DFT results

crystal & space group & system & functional & remark & result & lab value \\
\hline
Y2HgO4 & C2/m & - & r2SCANh & - & net spin moment 0.00 μ_B/atom & - \\
Y3MnCo8 & R3m & - & r2SCAN & - & second-largest principal plasma energy ħω_p as a fraction of the largest 1; α_sol (flat surface) 39 %; visible light transmission (VLT) at 10 nm film thickness 19 %; −ε1/ε2 at 633 nm 0.12; reflectance R at λ = 633 nm 59 %; polarised reflectance contrast ΔR at 633 nm 2 points & - \\
Li8CaZn4 & I4/mmm & - & r2SCAN & - & net spin moment 0.00 μ_B/atom & - \\
CaCd3O4 & Cmmm & (201) surface & r2SCAN & - & ionization energy 4.61 eV & - \\
NiGaMo2O8 & P1 & - & r2SCAN+U & - & net spin moment 0.00 μ_B/atom & - \\
MgNi4O8 & R-3m & temperature: 300 & Boltzmann equation in r2SCAN+U & without scattering by spins & isotropically averaged lattice contribution to the thermal conductivity at 300 K (DFT+U, r2SCAN functional) 31.33 W m-1 K-1; r2SCAN+U BTE phonon thermal conductivity κph in the direction of poorest heat conduction at 300 K 15.08 W m-1 K-1; κL,max/κL,min at 300 K from the r²SCAN+U phonon BTE 2.62 & - \\
pyrochlore Er2Ti2O7 & - & - & HSE06 & 4f levels left out & calculated electronic band gap 4.48 eV & - \\
Gd2(CN2)NBr & Cmmm & - & r2SCAN with the gap of HSE06, with independent particles & - & extinction coefficient κ of the film at a wavelength of 248 nm 0.71; index of refraction of the film at 248 nm 2.71 & - \\
MgIr7 & Fm-3m & - & r2SCAN & - & shear modulus of elasticity 186 GPa; Young's modulus 468 GPa & - \\
NdCuO2 & R-3m & - & r2SCAN & - & κL along the highest-κ direction at 300 K (r2SCAN, BTE) 7.16 W m-1 K-1 & - \\
SmNi2Sb2 & P4/nmm & - & Meep, on r2SCAN & - & wire-grid extinction ratio (ER) at λ = 365 nm 24.9 dB; wire-grid polarizer transmittance at 365 nm 65 % & - \\
CdAl4As4Se & Imm2 & (010) surface & r2SCAN & - & surface energy σ 0.57 J/m2 & - \\
MgHf3N4 & Pm-3m & - & r2SCAN & - & phonon-limited resistivity at 300 K along the most conductive direction (r2SCAN) 16.17 uOhm cm; ratio of the largest to the smallest principal resistivity calculated with r2SCAN 1.00; phonon-limited resistivity at 77 K from the Ziman formula (r2SCAN) 1.96 uOhm cm; phonon-limited temperature coefficient of resistivity α (r2SCAN, 300 K) 0.425 % per K; Drude relaxation time at 300 K (r2SCAN) 6.7 fs; ħω_p (r²SCAN) 6.70 eV & - \\
Hg2CdSeS2 & Imm2 & - & r2SCAN & - & ε_elec from r2SCAN 9.99 & - \\
KAlTe2 & I4/mcm & - & r2SCAN+rVV10 & - & calculated smallest direct gap 2.18 eV & - \\
warwickite-type MgScO(BO3) & - & gap: G0W0, wavelength: 589, thickness: 500 & G0W0@r2SCAN & - & one-shot GW gap Eg to which the spectrum is adjusted 7.79 eV & - \\
CaAg4Al8 & I4/mmm & - & r2SCAN & - & net spin moment 0.00 μ_B/atom & - \\
Co6AlGe & P4/mmm & - & r2SCAN & - & net spin moment 1.15 μ_B/atom & - \\
Lu6WO12 & R-3 & - & r2SCAN & - & BTE-calculated LTC along the a axis at 300 K using r2SCAN 3.83 W m-1 K-1; BTE-calculated b-direction phonon thermal conductivity κph at 300 K in r2SCAN 3.83 W m-1 K-1; κph ∥ c (300 K, BTE, r2SCAN) 5.02 W m-1 K-1; Λ50 at 300 K (phonon BTE, r2SCAN) 61.3 nm; average LTC at 300 K excluding isotope scattering, from r2SCAN Boltzmann transport calculations 4.23 W m-1 K-1; Γ_4ph/Γ_total of heat-carrying phonons at 300 K (r2SCAN, BTE) 14.6 % & - \\
ferroelectric LiNbO3 & - & - & Boltzmann equation in r2SCAN & - & relative coherence contribution to the lattice thermal conductivity at 300 K (BTE, r2SCAN) 10.13 %; r2SCAN anisotropy ratio (max/min) of the lattice thermal conductivity κL at 300 K 1.34; κ_lat along the lowest-conductivity axis (T = 300 K, r²SCAN) 4.12 W m-1 K-1; r2SCAN average phonon linewidth-to-frequency ratio at 300 K 3.0 %; κl,avg (300 K, phonon BTE, r2SCAN) 4.59 W m-1 K-1 & thermal conductivity 4.2 W/(m K) (300 K, may be up to 25% too high) \\
Y3Zr2N4 & P-3m1 & (01-13) surface & PBEsol & - & surface energy σ 1.23 J/m2 & - \\
(0001)-oriented HfMn6Sn6 surface & P6/mmm & - & r2SCAN & - & WF 4.60 eV & - \\
Ga2TiO5 & Cmcm & - & DD-RSH-CAM with spin-orbit coupling & - & calculated minimum direct energy gap less the fundamental gap with the dielectric-dependent range-separated hybrid DD-RSH-CAM 0.07 eV & - \\
V2SiC & P63/mmc & - & r2SCAN & - & ρ_calc 5.27 g/cc; energy above the convex hull of competing phases 41 meV per atom; cohesive energy 5.98 eV/atom; DOS at the Fermi level 0.47 per eV per atom & - \\